DFT results

Task: estimate the PBEsol result for Pd<sub>5</sub>TiSi (P4/mmm, No. 123).
Answer: elastic stiffness constant C<sub>33</sub> 300.6 GPa, elastic stiffness constant C<sub>44</sub> 86.54 GPa, Voigt-Reuss-Hill Poisson ratio ν<sub>VRH</sub> 0.318, polycrystalline longitudinal sound velocity 5.601 km/s, transverse acoustic velocity v<sub>T</sub> in polycrystalline form 2.892 km/s and Debye temperature from elastic constants 393.7 K

Task: estimate the r²SCAN result for Al<sub>3</sub>Ra<sub>2</sub>BaSi<sub>3</sub>H<sub>3</sub> (R3, No. 146).
Answer: elastic stiffness constant C<sub>33</sub> 76.51 GPa, elastic stiffness constant C<sub>44</sub> 41.07 GPa, Voigt-Reuss-Hill Poisson ratio ν<sub>VRH</sub> 0.195, polycrystalline longitudinal sound velocity 4.695 km/s, transverse acoustic velocity v<sub>T</sub> in polycrystalline form 2.892 km/s and Debye temperature from elastic constants 338.5 K

Q: What does PBEsol give for GaPt<sub>6</sub>Mg (P4/mmm, No. 123)?
A: The elastic stiffness constant C<sub>33</sub> is 315.1 GPa, the elastic stiffness constant C<sub>44</sub> is 117.8 GPa, the Voigt-Reuss-Hill Poisson ratio ν<sub>VRH</sub> is 0.324, the polycrystalline longitudinal sound velocity is 4.458 km/s, the transverse acoustic velocity v<sub>T</sub> in polycrystalline form is 2.275 km/s and the Debye temperature from elastic constants is 308.9 K.

Task: estimate the r²SCAN result for Pt<sub>2</sub>NiCo (P-6m2, No. 187).
Answer: elastic stiffness constant C<sub>33</sub> 358.3 GPa, elastic stiffness constant C<sub>44</sub> 68.49 GPa, maximum local spin moment 2.147 μ_B, Voigt-Reuss-Hill Poisson ratio ν<sub>VRH</sub> 0.337, polycrystalline longitudinal sound velocity 4.650 km/s and transverse acoustic velocity v<sub>T</sub> in polycrystalline form 2.303 km/s

Q: What does PBEsol give for Na2SiMoN4 (I-4)?
A: The elastic stiffness constant C<sub>33</sub> is 109.8 GPa, the elastic stiffness constant C<sub>44</sub> is 57.05 GPa, the Voigt-Reuss-Hill Poisson ratio ν<sub>VRH</sub> is 0.259, the polycrystalline longitudinal sound velocity is 6.375 km/s, the transverse acoustic velocity v<sub>T</sub> in polycrystalline form is 3.639 km/s and the Debye temperature from elastic constants is 505.4 K.

Task: estimate the r²SCAN result for InPd<sub>5</sub>Lu<sub>4</sub> (P4/mmm, No. 123).
Answer: elastic stiffness constant C<sub>33</sub> 175.0 GPa, elastic stiffness constant C<sub>44</sub> 40.16 GPa, Voigt-Reuss-Hill Poisson ratio ν<sub>VRH</sub> 0.329, polycrystalline longitudinal sound velocity 3.839 km/s, transverse acoustic velocity v<sub>T</sub> in polycrystalline form 1.939 km/s and Debye temperature from elastic constants 240.5 K

Task: estimate the r²SCAN result for NbNaS<sub>2</sub> (P-6m2, No. 187).
Answer: elastic stiffness constant C<sub>33</sub> 158.0 GPa, elastic stiffness constant C<sub>44</sub> 32.24 GPa, Voigt-Reuss-Hill Poisson ratio ν<sub>VRH</sub> 0.257, polycrystalline longitudinal sound velocity 5.944 km/s, transverse acoustic velocity v<sub>T</sub> in polycrystalline form 3.400 km/s and Debye temperature from elastic constants 429.1 K

Task: estimate the vdW-DF-cx result for Ba2CaS3 (P-3m1).
Answer: elastic stiffness constant C<sub>33</sub> 81.16 GPa, elastic stiffness constant C<sub>44</sub> 40.23 GPa, Voigt-Reuss-Hill Poisson ratio ν<sub>VRH</sub> 0.256, polycrystalline longitudinal sound velocity 4.746 km/s, transverse acoustic velocity v<sub>T</sub> in polycrystalline form 2.717 km/s and Debye temperature from elastic constants 292.7 K

Q: What does PBEsol give for ordered AlP<sub>0.4</sub>As<sub>0.2</sub>Sb<sub>0.4</sub> (I-4m2, No. 119)?
A: The elastic stiffness constant C<sub>33</sub> is 98.24 GPa, the elastic stiffness constant C<sub>44</sub> is 44.74 GPa, the Voigt-Reuss-Hill Poisson ratio ν<sub>VRH</sub> is 0.278, the empirically predicted hardness H<sub>V</sub> is 5.397 GPa, the polycrystalline longitudinal sound velocity is 5.736 km/s and the transverse acoustic velocity v<sub>T</sub> in polycrystalline form is 3.181 km/s.

Task: estimate the PBEsol result for Ni<sub>2</sub>Au<sub>3</sub>Ba (P6/mmm, No. 191).
Answer: elastic stiffness constant C<sub>33</sub> 199.4 GPa, elastic stiffness constant C<sub>44</sub> 60.03 GPa, Voigt-Reuss-Hill Poisson ratio ν<sub>VRH</sub> 0.325, polycrystalline longitudinal sound velocity 3.767 km/s, transverse acoustic velocity v<sub>T</sub> in polycrystalline form 1.918 km/s and Debye temperature from elastic constants 241.9 K

Q: What does rev-vdW-DF2 give for ZrS2 (R-3m)?
A: The elastic stiffness constant C<sub>33</sub> is 37.39 GPa, the elastic stiffness constant C<sub>44</sub> is 5.37 GPa and the Voigt-Reuss-Hill Poisson ratio ν<sub>VRH</sub> is 0.266.

Q: What does HSE06 give for Al<sub>4</sub>Pt<sub>3</sub>Ru (P4/mmm, No. 123)?
A: The elastic stiffness constant C<sub>33</sub> is 270.6 GPa, the elastic stiffness constant C<sub>44</sub> is 95.46 GPa, the Voigt-Reuss-Hill Poisson ratio ν<sub>VRH</sub> is 0.317, the polycrystalline longitudinal sound velocity is 5.282 km/s, the transverse acoustic velocity v<sub>T</sub> in polycrystalline form is 2.733 km/s and the Debye temperature from elastic constants is 378.3 K.

Task: estimate the HSE06 result for ordered In<sub>0.5</sub>Al<sub>0.5</sub>BN<sub>2</sub> (I-42m, No. 121).
Answer: elastic stiffness constant C<sub>33</sub> 481.2 GPa, elastic stiffness constant C<sub>44</sub> 168.2 GPa, Voigt-Reuss-Hill Poisson ratio ν<sub>VRH</sub> 0.249, empirically predicted hardness H<sub>V</sub> 22.96 GPa, polycrystalline longitudinal sound velocity 9.449 km/s and transverse acoustic velocity v<sub>T</sub> in polycrystalline form 5.460 km/s

Q: What does HSE06 give for BeRbP (P6<sub>3</sub>/mmc, No. 194)?
A: The elastic stiffness constant C<sub>33</sub> is 87.00 GPa, the elastic stiffness constant C<sub>44</sub> is 21.06 GPa, the Voigt-Reuss-Hill Poisson ratio ν<sub>VRH</sub> is 0.198, the polycrystalline longitudinal sound velocity is 5.478 km/s, the transverse acoustic velocity v<sub>T</sub> in polycrystalline form is 3.363 km/s and the Debye temperature from elastic constants is 392.4 K.

Task: estimate the HSE03 result for Ti<sub>2</sub>Sb (P6<sub>3</sub>/mmc, No. 194).
Answer: elastic stiffness constant C<sub>33</sub> 290.1 GPa, elastic stiffness constant C<sub>44</sub> 24.59 GPa, Voigt-Reuss-Hill Poisson ratio ν<sub>VRH</sub> 0.394, polycrystalline longitudinal sound velocity 4.948 km/s, transverse acoustic velocity v<sub>T</sub> in polycrystalline form 2.069 km/s and Debye temperature from elastic constants 266.3 K

Q: What does r²SCAN give for GaLuF<sub>6</sub> (R-3, No. 148)?
A: The elastic stiffness constant C<sub>33</sub> is 79.73 GPa, the elastic stiffness constant C<sub>44</sub> is 47.25 GPa, the polycrystalline longitudinal sound velocity is 3.299 km/s, the transverse acoustic velocity v<sub>T</sub> in polycrystalline form is 2.331 km/s and the Debye temperature from elastic constants is 310.6 K.

Q: What does r²SCAN give for CuReO4 (I41cd)?
A: The elastic stiffness constant C<sub>33</sub> is 56.64 GPa, the elastic stiffness constant C<sub>44</sub> is 12.86 GPa, the Voigt-Reuss-Hill Poisson ratio ν<sub>VRH</sub> is 0.391, the polycrystalline longitudinal sound velocity is 3.183 km/s, the transverse acoustic velocity v<sub>T</sub> in polycrystalline form is 1.348 km/s and the Debye temperature from elastic constants is 184.5 K.

Task: estimate the PBEsol result for AcCsSe<sub>2</sub> (P6<sub>3</sub>/mmc, No. 194) (lattice fixed to that of CsAcTe<sub>2</sub>).
Answer: elastic stiffness constant C<sub>33</sub> 25.01 GPa, elastic stiffness constant C<sub>44</sub> 4.80 GPa, Voigt-Reuss-Hill Poisson ratio ν<sub>VRH</sub> 0.193, polycrystalline longitudinal sound velocity 2.271 km/s, transverse acoustic velocity v<sub>T</sub> in polycrystalline form 1.401 km/s and Debye temperature from elastic constants 130.0 K

Q: What does r²SCAN give for CoMn<sub>4</sub>Ta<sub>5</sub> (P4/mmm, No. 123)?
A: The elastic stiffness constant C<sub>33</sub> is 444.4 GPa, the elastic stiffness constant C<sub>44</sub> is 99.51 GPa, the Voigt-Reuss-Hill Poisson ratio ν<sub>VRH</sub> is 0.291, the polycrystalline longitudinal sound velocity is 5.412 km/s, the transverse acoustic velocity v<sub>T</sub> in polycrystalline form is 2.939 km/s and the Debye temperature from elastic constants is 403.3 K.

Task: estimate the PBEsol result for VRuGa (P63/mmc).
Answer: elastic stiffness constant C<sub>33</sub> 449.9 GPa, elastic stiffness constant C<sub>44</sub> 18.71 GPa and Voigt-Reuss-Hill Poisson ratio ν<sub>VRH</sub> 0.385

Task: estimate the PBEsol result for V<sub>2</sub>TaN<sub>3</sub> (R32, No. 155).
Answer: elastic stiffness constant C<sub>33</sub> 902.7 GPa, elastic stiffness constant C<sub>44</sub> 261.4 GPa, Voigt-Reuss-Hill Poisson ratio ν<sub>VRH</sub> 0.211, polycrystalline longitudinal sound velocity 8.419 km/s, transverse acoustic velocity v<sub>T</sub> in polycrystalline form 5.094 km/s and Debye temperature from elastic constants 800.4 K

Task: estimate the PBEsol result for ZnRhSi2 (P4/nmm).
Answer: elastic stiffness constant C<sub>33</sub> 322.2 GPa, elastic stiffness constant C<sub>44</sub> 20.56 GPa, Voigt-Reuss-Hill Poisson ratio ν<sub>VRH</sub> 0.381, polycrystalline longitudinal sound velocity 5.449 km/s, transverse acoustic velocity v<sub>T</sub> in polycrystalline form 2.387 km/s and Debye temperature from elastic constants 330.2 K

Q: What does vdW-DF3-opt2 give for ZrCaN<sub>2</sub> (R-3m, No. 166)?
A: The elastic stiffness constant C<sub>33</sub> is 338.5 GPa, the elastic stiffness constant C<sub>44</sub> is 117.7 GPa, the Voigt-Reuss-Hill Poisson ratio ν<sub>VRH</sub> is 0.196, the polycrystalline longitudinal sound velocity is 8.307 km/s, the transverse acoustic velocity v<sub>T</sub> in polycrystalline form is 5.106 km/s and the Debye temperature from elastic constants is 710.6 K.

Q: What does r2SCAN+D3(BJ) give for CrCa<sub>2</sub>O<sub>3</sub>Br (P4/nmm, No. 129) (remark: not the ground state)?
A: The elastic stiffness constant C<sub>33</sub> is 47.16 GPa, the elastic stiffness constant C<sub>44</sub> is 30.60 GPa, the maximum local spin moment is 2.414 μ_B and the Voigt-Reuss-Hill Poisson ratio ν<sub>VRH</sub> is 0.205.